Crystal, Symmetry, Case, Theory, Remark, Result
3C-SiC, F-43m, "W on Si's site, 3C polytype, charge 0, spin 1, about Td symmetry, nucleus: Si with 4 C at 1.88 to 1.89 Å, 6.18 Å from the atom with the most spin, mean of 12 alike", DD-PBE0 on HSE06 geometries, -, net spin on the atom (in its Voronoi cell) 0.002 electrons
monoclinic HfO2, P21/c, "vanadium (V, which isn't a vacancy) on Hf's site, charge +2, spin 1/2, about C1 symmetry, nucleus: Hf with 7 O at 2.01 to 2.29 Å, 2.14 Å from the atom with the most spin", HSE06, "a lower, rearranged state exists", net spin on the atom (in its Voronoi cell) -0.011 electrons; net p spin on the atom (in its PAW sphere) -0.001 electrons; net d spin on the atom (in its PAW sphere) -0.011 electrons
elemental silicon, -, "zinc–chromium defect pair (Zn_Si–Cr_i), charge +1, spin 3/2, about C3v symmetry, nucleus: Si with 4 Si at 2.34 to 2.35 Å, 4.9 Å from the atom with the most spin, mean of 3 alike", DD-PBE0 on HSE06 geometries, may be spin-contaminated, net spin on the atom (in its Voronoi cell) 0.010 electrons
zinc-blende GaP, F-43m, "Sn on P's site, charge +1, spin 1, about C3v symmetry, nucleus: Ga with 3 P at 2.32 to 2.34 Å and 1 Sn at 2.64 Å, 2.64 Å from the atom with the most spin, mean of 3 alike", DD-PBE0 on HSE06 geometries, the ground state is unsure, net spin on the atom (in its Voronoi cell) 0.136 electrons